Simulation summary

When PbMg2F6 (P-31m) is calculated with r2SCAN+rVV10, the atomic volume is 13.7 Å³/atom.
When TiGe (Fm-3m) (no spin) is calculated with DFT (r2SCAN), the atomic volume is 17.3 Å³/atom.
We ran r2SCAN+rVV10 on ZnAlSbS (R3m) and found that its atomic volume is 24.4 Å³/atom.
When TlAg23S8F8 (P1) is calculated with DFT (r2SCAN), the atomic volume is 18.1 Å³/atom.
When half-Heusler HfCoBi (F-43m) is calculated with r2SCAN+rVV10, the atomic volume is 19.1 Å³/atom.
We ran r2SCAN+rVV10 on NaGaGeS4 (I-4) and found that its atomic volume is 23.6 Å³/atom.
We ran DFT (r2SCAN) on Gd7CoSc8O16 (gadolinium cobalt scandium oxide) (R-3m) and found that its atomic volume is 16.9 Å³/atom.
We ran r2SCAN+U on YIn11Mo12O48 (yttrium indium molybdenum oxide) (Cmmm) and found that its atomic volume is 12.1 Å³/atom.